Within transition-state theory on RPBE//r2SCAN+rVV10, the reaction O-GaCl2* + H2O → O-GaCl(OH)* + HCl (co-reactant's ligand exchange; following O-H* + GaCl3 → O-GaCl2* + HCl; the grafted Ga is bonded to one O and one OH of the surface) on α-cristobalite SiO2(101) with a single-silanol surface concentration of 4.9 × 10¹⁴ cm⁻² (simulation box cross-sectional area: 1.63 nm2) (remark: r2SCAN+rVV10 missed its lab check on barriers; a higher saddle may lie on the way) is found to have a log10 of the rate constant of crossing the barrier in s⁻¹ (from the adsorbed state, 400 °C) of 2.6.
The etch step (*Ge)2GeI2 → the surface without it + GeI2(g) (GeI2 leaving; once the site has reacted with 1 HI) on hydrogen-passivated Ge(100)-2×1 surface with one hydrogen atom on each dimer atom (simulation box with 1.28 nm² in-plane area) was studied in transition-state theory on HSE06-D3(BJ)//r2SCAN+rVV10 (remark: r2SCAN+rVV10 missed its lab check on barriers; the products lie above the transition state; the saddle may be that of another motion), where its log10 of the rate constant of crossing the barrier in s⁻¹ (25 °C) equals -17.6, its log10 of the rate constant of crossing the barrier in s⁻¹ (250 °C) equals -4.0 and its log10 of the rate constant of crossing the barrier in s⁻¹ (600 °C) equals 3.3.